Calculated properties

bilayer of SnSSe (Se-Sn-S from the bottom) on ZrSe2 in AbC BaC stacking, atomic planes listed from the bottom, A/B/C for anions, layers strained to share one in-plane unit cell | HSE06-D3(BJ) on r2SCAN+rVV10 geometries (remark: not checked against measurements) | electrostatic potential of the top vacuum region relative to the bottom one: -357.2 mV
Au₁ on bare wurtzite ZnO(10-10) | transition-state theory on PBEsol with r2SCAN+rVV10's prefactor (remark: the same calculation in r2SCAN+rVV10 missed its lab check on barriers) | per-path rate constant for hopping in the lowest-barrier direction at 25 °C: 7.4e+08 s⁻¹ | per-path rate constant for hopping in the lowest-barrier direction at 100 °C: 3.4e+09 s⁻¹ | per-path rate constant for hopping in the lowest-barrier direction at 250 °C: 1.9e+10 s⁻¹ | per-path rate constant for hopping in the lowest-barrier direction at 400 °C: 5e+10 s⁻¹